First-principles data

Compound  Space group  System  Method  Remark  Result  measured
orthorhombic BN (boron nitride)  Fmm2  ultrathin sheet, 4L  HSE06@PBE  -  electron affinity χ 1.5 eV  BN (cubic, F-43m): electron affinity = -0.3 eV
trigonal Ga2AlN3  P-3m1  -  PBE  -  V/N 9 Å3/atom  -
trigonal Cd2SeTe (11-20)  P3m1  film 8.8 angstroms in thickness  LDA  -  calculated min. direct gap 1.487 eV  -
2H-tin disulfide  P-3m1  ultrathin sheet, 2L  revPBE+D3(BJ)  -  VBM depth below vacuum 6.8 eV  SnS2 (P-3m1): ionisation energy = 6.44 eV (single crystal, 300 K, slight surface contamination, possible band bending, XPS)
monoclinic Al4InP3As2 (010)  Cm  film 8.0 angstroms in thickness  r2SCAN  -  calculated min. direct gap 1.798 eV  -
4H-SiC  P63mc  P substituting for Si (site 2 of 2), 1 in 16  SCAN  doubtful: it includes the strain energy of another functional's geometry  substitutional energy 2.3 eV  -
β-silicon nitride (0001)  P63/m  film 4.4 angstroms in thickness  PET-MAD-S 1.6 (machine-learned potential)  -  surface energy γ 3.1 J m-2  Si3N4 (phase not stated): mean surface energy = 1.8 J/m² (powder, clean, not oxidised)
rhombohedral Al2Ga3NP4 (11-20)  R3m  film 3.7 angstroms in thickness  PBEsol  -  VBM depth below vacuum 5.9 eV  -